DFT results

According to PBE, Ge1 Hf2 (I4/mcm, no. 140) ((001) biaxial strain, ε = +2%) has a strain along the (001) plane normal of -1.298 %.

According to r2SCAN, Cu2 Se4 Sn1 Zn1 (I-42m, no. 121) ((001) biaxial strain, ε = -1.2%) has a strain along the (001) plane normal of 1.480 %.

At the PBE level, Al4 As1 P3 (P-4m2, no. 115) ((001) biaxial strain, ε = +1.5%) shows a strain along the (001) plane normal of -1.482 %.

At the PBEsol level, La3Sc3Tl2C2 (P-4m2) (-1.5% biaxial strain in the (001) plane) shows a strain along the (001) plane normal of 0.866 %.

According to PBE, Hf1 Nb2 O8 Zr1 (P-4m2, no. 115) ((001) biaxial strain, ε = +1.5%) has a strain along the (001) plane normal of -0.687 %.

At the PBE level, Mn1 Zn3 (P4/mmm, no. 123) ((001) biaxial strain, ε = +1.6%) shows a strain along the (001) plane normal of -1.704 %.

According to PBEsol, Ag1 Nb1 (P4/mmm, no. 123) ((001) biaxial strain, ε = +1.5%) has a strain along the (001) plane normal of -1.981 %.

According to PBE, rutile TiO2 (P42/mnm, no. 136) ((001) biaxial strain, ε = +1.5%) has a strain along the (001) plane normal of -0.861 %.

At the PBEsol level, Ag2 Mn1 S4 Sn1 (I-42m, no. 121) ((001) biaxial strain, ε = +1%) shows a strain along the (001) plane normal of -1.446 %.

At the PBEsol level, Ba1 Cu1 O5 Ru1 Y1 (P4mm, no. 99) ((001) biaxial strain, ε = -0.8%) shows a strain along the (001) plane normal of 0.841 %.

According to PBE, Ag2 Al3 Ni1 (P4/mmm, no. 123) ((001) biaxial strain, ε = -1.5%) has a strain along the (001) plane normal of 2.961 %.

According to PBEsol, Ge2 Sb1 Sc1 Te2 (P4mm, no. 99) ((001) biaxial strain, ε = +0.5%) has a strain along the (001) plane normal of -0.439 %.

At the PBE level, alpha-cristobalite GeO2 (P41212, no. 92) ((001) biaxial strain, ε = +1%) shows a strain along the (001) plane normal of -0.522 %.

At the PBEsol level, Cd1 Cl6 Cs2 Pb1 (P4/mmm, no. 123) ((001) biaxial strain, ε = -0.5%) shows a strain along the (001) plane normal of 0.209 %.

At the PBE level, cassiterite (SnO2) ((001) biaxial strain, ε = +1%) shows a strain along the (001) plane normal of -0.658 %.

According to r2SCAN, Mo1 O6 Re1 (P4/nmm, no. 129) ((001) biaxial strain, ε = -3%) has a strain along the (001) plane normal of 5.184 %.